Simulation summary

Au-In-Sn compound Au4InSn2 (Pbam), (010) surface, 15.6-Å-thick slab by r2SCAN meta-GGA => work function 4.4 eV
Hf-Cu compound HfCu2 (P6/mmm), (11-20) surface, 12.7-Å-thick slab by vdW-DF3-opt2 => work function 4.5 eV
theta-CuGa2(001) slab, 17.3-Å-thick slab by r2SCAN meta-GGA => work function 4.8 eV
UB12 (uranium dodecaboride) (Fm-3m), (001) surface, 3.7-Å-thick slab by r²SCAN+rVV10 => work function 5.1 eV; vs measured: UB12 (Fm-3m): work function = 2.89 eV (extrapolated to 0 K from linear high-temperature dependence)